Compound & Theory & Shortest centre–ligand Y–O bond length [Å] & d$_{max}$(Y-O), center to ligand [Å] & IAO charge on the central Y [e] & Bader partial charge on the Y centre [e] & d(M···M), M = central atom [Å] \\
\hline
gaseous [Y(OEt)3]2 & PBE0-D3(BJ) & 2.025 & 2.253 & 1.36 & 2.24 & 3.517 \\